Compound, Space group, Case, Theory, Remark, Result, lab value
orthorhombic SnGe2O6, C222, constrained to the SnSi2O6 lattice, SCAN, -, calculated bandgap energy 3.3 eV, -
trigonal magnesium phosphide, P-3m1, -, DFT (LDA), -, hole effective mass (harmonic mean over directions) 0.301 m0, -
orthorhombic Pb2SbVO6, Amm2, "+2% uniaxial deformation along [010], cell otherwise fixed", MACE-MPA-0 (machine-learned potential), -, E_strain 3.847 meV atom⁻¹; tension-positive uniaxial stress 4.432 GPa, -
orthorhombic AlB3N4, Imm2, under 1.5 GPa pressure, PET-OMat-S+D3(BJ) (machine-learned potential), -, volume per atom 10 A^3/atom, -
hexagonal LaC6, P6_3/mmc, -, MACE-MPA-0 (machine-learned potential), without LO-TO splitting, ω_max(Γ) 1174 cm⁻¹, -
Hg4SSe2Te, P3m1, -, DFT (r2SCAN), -, volume per atom 30 A^3/atom, -
tetragonal MnFe2Pd3, P4/mmm, shear strain of +4.5% between the [001] and [100] directions, DFT (PBEsol), -, net magnetization 1.8 Bohr magnetons per atom, -
hexagonal ordered Hf0.5Ti0.5N, P-6m2, -, DFT (PBEsol), -, basal-plane resistivity scaling figure of merit (ρ_0λ) 23.75 10⁻¹⁶ Ω m²; ρλ product along [001] 8.278 10⁻¹⁶ Ω m², -
hexagonal Na2MgSn, P6_3/mmc, -, WC, -, lowest optical-branch frequency at the BZ center (negative for an imaginary mode) 55.14 cm⁻¹, -
C, -, "sheet, +2% biaxial strain in its plane", revTPSS, -, calculated bandgap energy 0.0 eV, -
ordered SnS0.5Se0.5, -, isolated sheet, HSE06@PBE, -, E_vac − E_VBM 4.7 eV, -
lithium niobate-type TiFeO3, -, (0001)-plane biaxial strain: +2.25%, DFT (LDA), -, net magnetization 0.8 Bohr magnetons per atom, -
monoclinic K2LiMn3F12, C2/m, -, PBE+U, -, lattice parameter a 12.20 Å; lattice parameter b 7.508 Å; cell length c 7.138 Å; β (conventional cell) 121.4 degrees, -
Ga4P2AsSb, I-4, -, DFT (PBE), -, m_e* 0.07 m0, -
trigonal In3GaSe3S, P3m1, (0001)-plane biaxial strain: -1.5%, r2SCAN+D3(BJ), -, calculated smallest direct gap 1.172 eV, -
orthorhombic ordered W0.5Mo0.5, Amm2, -, DFT (PBEsol), -, lattice parameter a 4.445 Å; lattice parameter b 3.142 Å; cell length c 13.33 Å; theoretical density 14.98 g cm⁻³; average distance from each atom to its closest neighbor 2.717 Å; shortest W–X distance (X in the first shell) 2.714 Å, -
tetragonal PbZrO2Se, P4/mmm, under 3 GPa pressure, DFT (PBEsol), -, ΔV/V -2.700 %, -
tetragonal NaMnVF6, P4_2nm, (001)-plane biaxial strain: +0.5%, LAK, -, net magnetization 0.8 Bohr magnetons per atom, -
trigonal GaAlB2N4, P3m1, -, PET-OMat-S (machine-learned potential), doubtful: it includes the strain energy of another functional's geometry, formation energy -0.3 eV atom⁻¹, -
monoclinic CsKGe2Br6, Pm, "-3% uniaxial deformation along [100], cell otherwise fixed", DFT (r2SCAN), -, E_strain 2.610 meV atom⁻¹; tension-positive uniaxial stress -0.730 GPa, -
W4S5Se3, Pm, "+1% biaxial strain in the (001) plane, other dimensions held", GFN1-xTB (tight binding), -, calculated smallest direct gap 1.301 eV, -
TaW3, Fm-3m, -, RPBE, -, volume per atom 17 A^3/atom, -
trigonal ordered ZnS0.5Se0.5, P3m1, "+3% equibiaxial strain in (0001), other strain components zero", DFT (PBE), without LO-TO splitting, ω_max(Γ) 269 cm⁻¹, -
BaHgF2Cl2, R-3m, -, HSE06@PBE, -, calculated bandgap energy 4.5 eV, -
tetragonal Co2Pd3Si10, I4/mmm, "+1.6% equibiaxial strain in (001), other strain components zero", AM05, -, electronic DOS in a window of about ±0.4 eV centered on the Fermi energy 0.274 states/eV per atom, -
trigonal LaLuAl2O6, P-3m1, under 3 GPa pressure, PBE0@PBE, -, calculated bandgap energy 6.1 eV, -
tetragonal FeCo3PdNi3, P-4m2, -, r2SCAN+rVV10, -, calculated bandgap energy 0.0 eV, -
cubic zinc(II) oxide, F-43m, -, MACE-MPA-0 (machine-learned potential), -, Hill shear modulus 41.39 GPa; polycrystalline Young's modulus (Hill) 112.2 GPa; second-order elastic constant C11 157.7 GPa; second-order elastic constant C12 115.2 GPa; second-order elastic constant C44 64.56 GPa, "ZnO (hexagonal, P63mc): shear modulus = 45 GPa (polycrystal, 293 K); ZnO (wurtzite, P63mc): Young's modulus = 124 GPa"
orthorhombic Hf2NbTa2C5, Imm2, shear strain of +1.5% between the [100] and [001] directions, DFT (r2SCAN), "doubtful: the k-mesh, or the interpolation on it, may be too coarse", electronic DOS in a window of about ±0.2 eV centered on the Fermi energy 0.287 states/eV per atom, -
MgCdAl4O8, F-43m, -, DFT (PBEsol), -, calculated bandgap energy 3.4 eV, -
AgAu4Sb, P-6m2, -, BLYP, -, volume per atom 21 A^3/atom, -
tetragonal lead indium tantalate, I4/m, -, HSE06@PBE, -, calculated smallest direct gap 3.484 eV, -